DFT results

Formula; Space group; Functional; Result
Sr2Th3Pa2O13; R-3m; r²SCAN; "density 8.71 g/cm³; energy above competing phases 23 meV/atom; cohesive energy 7.46 eV/atom"
La2Hf2Ta2N5; P-3m1; r²SCAN; "density 11.51 g/cm³; energy above competing phases 101 meV/atom; cohesive energy 6.97 eV/atom; states at Fermi level 0.29 per eV per atom"
Ag₂CrO₂; P-3m1, no. 164; r²SCAN; volume 13.0 Å³ per atom
pyrite-type CuTe₂; -; r²SCAN; magnetic moment 0.00 μB per atom
Be₃PN; I2₁2₁2₁, no. 24; r²SCAN; formation energy -0.55 eV per atom
Ba₂TiNbS₆; P-6m2, no. 187; r²SCAN+rVV10; volume 23.1 Å³ per atom
Tl₃SbTe₃; R3m, no. 160; HSEsol; volume 34.9 Å³ per atom
Zn₂Fe₃MoO₈; R-3m, no. 166; r²SCAN+U; formation energy -1.75 eV per atom
ScNb₇O₁₂; R3, no. 146; r²SCAN; volume 13.7 Å³ per atom
NiV₃S₆; C2/m, no. 12; r²SCAN; magnetic moment 0.00 μB per atom
AgCu₂TaTe₄; P-42m, no. 111; HSE06; calculated band gap 1.67 eV
inverse perovskite Ca₃PbO; -; r²SCAN; "shear modulus 50 GPa; Young's modulus 117 GPa"